Simulation summary

Calculations on CrNi (P4/mmm) with DFT (r2SCAN) (remark: metallic, and in good metals electrons carry most of the heat) yield a Pugh's ductility index (B/G) of 1.52, a compressional wave velocity of 6.16 km/s, a shear wave velocity of 3.65 km/s, a Debye-averaged speed of sound of 4.04 km/s, a Debye characteristic temperature of 530 K and a minimum lattice thermal conductivity of 1.5 W/mK.

With DFT (r2SCAN), we obtain for the hafnium gold arsenide Hf6AuAs2 (P-62m) a N_5d(EF) of Hf in states/(eV·Hf atom) of 0.64, a N_5d(EF) of Au in states/(eV·Au atom) of 0.13, a N_4s(EF) of As in states/(eV·As atom) of 0.009 and a N_4p(EF) of As in states/(eV·As atom) of 0.073.

Calculations on C10H6N4O4S2 (P21/c) with r²SCAN+rVV10 yield an average QTAIM atomic volume of C of 9.3 Å3, an average QTAIM atomic volume of H of 5.3 Å3, an average QTAIM atomic volume of O of 15.8 Å3, an average QTAIM atomic volume of N of 11.1 Å3 and an average QTAIM atomic volume of S of 22.6 Å3.

With DFT (r2SCAN), we obtain for Ti2V4C3P3 (C2/c) an unscreened Drude plasma energy of 2.64 eV, a lowest unscreened intraband plasma energy over electric-field directions of 2.44 eV, a lowest volume plasmon energy Ep of 19.65 eV, a solar absorptance αs (opaque) of 45 %, a daylight transmittance of a 10 nm film of 27 % and a spectral width of the indefinite-permittivity range of 0.00 eV.

Calculations on VWRh6 intermetallic (P4/mmm) with DFT (r2SCAN) yield a product of resistivity and electron mean free path along the least favourable axis of 10.5 ×10⁻¹⁶ Ω m².

With DFT (r2SCAN), we obtain for wurtz-stannite Cu2MgSiS4 a m*h,a of 0.62 m_0, an effective mass of holes in the c direction of 2.4 m_0 and a m*h,b of 4.0 m_0.

Calculations on La3MgCo intermetallic (Pm-3m) with DFT (r2SCAN) yield an average QTAIM atomic volume of La of 30.7 Å3, an average QTAIM atomic volume of Mg of 42.7 Å3 and an average QTAIM atomic volume of Co of 21.8 Å3.

With DFT (r2SCAN), we obtain for BaPdAuGaSn (P4/nmm) an absolute value of the nuclear quadrupole coupling constant of palladium of 168 MHz, a highest Pd NQR frequency of 50.3 MHz, an EFG tensor eigenvalue Vzz for Ga of -3.32 ×10²¹ V/m², a quadrupole asymmetry parameter for gallium of 0.00, an absolute value of the nuclear quadrupole coupling constant of gallium of 13.7 MHz and a highest Ga NQR frequency of 6.87 MHz.